When Y₁₂Al₇As (I4/mcm) is calculated with DFT (r2SCAN), the number of electrons in occupied 4d states per Y atom is 2.0, the centroid of the occupied Y 4d PDOS (EF = 0) is -1.56 eV, the number of electrons in occupied 3p states per Al atom is 2.5, the centroid of the occupied Al 3p PDOS (EF = 0) is -1.47 eV, the number of electrons in occupied 4s states per As atom is 1.5 and the centroid of the occupied As 4s PDOS (EF = 0) is -11.26 eV.